First-principles data

Calculations on C12H8Eu2N4O14 [C2/c] with r2SCAN+rVV10 yield a monolayer electron affinity χ of 5.99 eV, a monolayer total magnetic moment of 6 μB per formula unit, a vertical distance between the top and bottom atoms of a layer of 10.94 Å, an interlayer distance in the bulk crystal of 10.21 Å and a minimum interatomic separation between neighbouring layers of 1.72 Å.
Calculations on the (100) surface of InAl3P4 [P-43m] (ending in half a plane of InAl over 2 P, from the bulk band edges) with r2SCAN yield an EA of 3.71 eV.
With HSE06, we obtain for the Hf_Zn defect in cubic ZnSe (remark: further charges may be stable) a ZPL energy for hole capture by the +1 charge state of 1.75 eV, a lattice reorganization energy λ (h⁺ capture, initial q = +1) of 0.32 eV, a ⟨ħω⟩ (h⁺ capture, initial q = +1) of 25 meV, a HR factor S, lower limit (h⁺ capture, charge state +1) of 12.9, a crossing-point barrier for nonradiative multiphonon hole capture by the center in charge state +1 of 1.57 eV and a vertical emission energy for radiative hole capture by the +1 state of 1.43 eV.
With r2SCAN+rVV10 with HSE06 band edges, we obtain for the Li_Mg defect in ordered Mg0.5Zn0.5Te [P-4m2] (at the chemical potential limit most favorable to the defect) (remark: further charges may be stable) a formation energy with the Fermi level at midgap of 0.07 eV.
With HSE06, we obtain for the O_N defect in beta-Si3N4 (remark: the host may rearrange around O_N(-1)) a M_tot (q = -1) of 0 Bohr magnetons.
Calculations on the V_Al⁰ defect in ordered Ga0.75Al0.25Sb [P-43m] (under aluminum-rich conditions) with r2SCAN+rVV10 yield an unrelaxed formation energy E_f of 2.96 eV.
Calculations on Ca on Al's site next to interstitial H in alpha-Al2O3 [R-3c] with HSE06 yield a M_tot (q = 0) of 0 Bohr magnetons.
Calculations on Bi vacancy in BiInS3 [P21/m] (in the growth that favours it most) with r2SCAN+rVV10 with HSE06 band edges yield an E_f(q = -3, EF = E_VBM) of 4.28 eV.